Calculated properties

Compound; Symmetry; Method; Remark; Result
intermetallic CeCoGa; C2/m; DFT (r2SCAN); -; "number of 5d electrons per cerium atom in filled states 2.6; occupied Ce 5d band centre relative to E_F -2.90 eV; number of 4f electrons per cerium atom in filled states 1.1; occupied Ce 4f band centre relative to E_F -1.64 eV; number of 3d electrons per cobalt atom in filled states 7.8; occupied Co 3d band centre relative to E_F -2.58 eV"
intermetallic U2Ti; P6/mmm; DFT (r2SCAN); -; density of states at the Fermi level with spin-orbit coupling 1.40 per eV per atom
intermetallic BaIrAl4; Pmma; DFT (r2SCAN); -; "shortest Ir–Al distance 2.37 Å; shortest Ba–Ir distance 3.39 Å"
Gd4CoCl5; C2/m; r2SCAN+rVV10; -; formation energy from the elements -1.87 eV per atom
AgPH2Se4; P1; DFT (r2SCAN); -; "density of states effective mass for electrons 2.2 m_0; 300 K effective density of conduction-band states N_C 8.4e+19 cm^-3; energy separation between the two lowest conduction bands 1.03 eV; hole effective mass 1.7 m_0; m*_DOS,h 2.6 m_0; effective density of states in the valence band at 300 K 1.1e+20 cm^-3"
intermetallic PdInSn; Fmmm; DFT (r2SCAN); -; "ε″ (interband, 3 eV) 12; ε″ (interband, 5 eV) 6.2"
intermetallic Mg5Pd2; P63/mmc; DFT (r2SCAN); -; "ε″ (interband, 0.5 eV) 115; ε″ (interband, 0.75 eV) 58; ε″ (interband, 1 eV) 35; ε″ (interband, 1.25 eV) 22; ε″ (interband, 1.5 eV) 18; ε″ (interband, 2 eV) 12"
intermetallic Ni5CuIn2; Pbam; DFT (r2SCAN); -; "(ρλ)_max (worst transport axis) 16.0 ×10⁻¹⁶ Ω m²; current spin polarisation P 31 %"
Pt8Ga2Sn; C2/m; DFT (r2SCAN); -; "unscreened Drude plasma energy 4.19 eV; smallest principal value of unscreened ħω_p 3.80 eV; ħω of the lowest plasmon 20.88 eV; localised surface plasmon Q factor (−ε_1/ε_2) for 633 nm light 0.28; solar absorptivity of the opaque material 38 %; daylight transmission at 10 nm thickness 24 %"
Cs2PaCl2F4; C2/m; r2SCAN+rVV10; -; spontaneous magnetization 0.051 T
RbBr6Cl; P1; r2SCAN+rVV10; -; volume 35.9 Å³/atom
Ba3Pt8Cu; R3m; DFT (r2SCAN); -; "ε″ (interband, 3 eV) 11; ε″ (interband, 5 eV) 7.1"
lanthanum thorium protactinium nitride La3ThPa2N6; C2/m; DFT (r2SCAN); -; "intensity reflection coefficient at 450 nm 16 %; intensity reflection coefficient at 550 nm 32 %; intensity reflection coefficient at 633 nm 38 %; intensity reflection coefficient at 650 nm 40 %"
beryllium aluminum hydride BeAlH5; C2/c; DFT (r2SCAN); -; electron effective mass m* 0.51 m_0
calcium indium nitride Ca8InN4; I4/m; DFT (r2SCAN); -; "shortest Ca–N distance 2.39 Å; shortest Ca–In distance 3.57 Å"
RbH2ICl8; P-1; hybrid DFT (HSE06); -; "calculated E_g^dir 3.22 eV; calculated band-gap energy (incl. SOC) 2.86 eV; calculated smallest direct gap including spin–orbit coupling (SOC) 2.86 eV"
scandium aluminum silicide Sc3AlSi2; Immm; DFT (r2SCAN); -; "modulus of rigidity 68.4 GPa; modulus of elasticity 166 GPa; Poisson ratio 0.21; mass density 3.22 g/cm³; bulk modulus 96.8 GPa; universal anisotropic index 0.55"
cesium sodium neptunium telluride Cs3NaNp2Te6; C2/m; r2SCAN+rVV10; -; "density of states effective mass for electrons 14 m_0; 300 K effective density of conduction-band states N_C 1.3e+21 cm^-3; energy difference from the first conduction band to the next with the same spin 0.03 eV; hole effective mass 7.8 m_0; m*_DOS,h 6.1 m_0; effective density of states in the valence band at 300 K 3.8e+20 cm^-3"
strontium silver arsenide SrAgAs; P-62m; DFT (r2SCAN); -; "shortest Ag–As distance 2.87 Å; shortest Sr–As distance 3.09 Å"
cesium rubidium mercury fluoride Cs2RbHgF5; Immm; r2SCAN shifted to the HSE06 gap; -; "refractive index n (λ → ∞) 1.55; ion-clamped dielectric constant 2.39; n(589 nm) 1.56; birefringence Δn at long wavelengths 0.020; birefringence at 589 nm 0.024; V_d 51"
lanthanum magnesium rhodium phosphide La2MgRh3P4; P-4m2; DFT (r2SCAN); -; "ratio of absorption cross-section to particle volume for a small sphere suspended in water at wavelengths of 400 to 700 nm 16 μm²/μm³; ratio of absorption cross-section to particle volume for a small sphere suspended in water at wavelengths of 700 to 1350 nm 8.6 μm²/μm³"
CsTbS2; R-3m; hybrid DFT (HSE06); 4f levels left out; calculated E_g^dir 3.59 eV
CsCrP2Se7; C2; hybrid DFT (HSE06); -; calculated E_g^dir 2.42 eV
YSc5Ru4; P4/mmm; DFT (r2SCAN); -; "Y 4d projected DOS at the Fermi level (states/eV per Y atom) 1.52; Sc 3d projected DOS at the Fermi level (states/eV per Sc atom) 0.50; Ru 4d projected DOS at the Fermi level (states/eV per Ru atom) 0.36"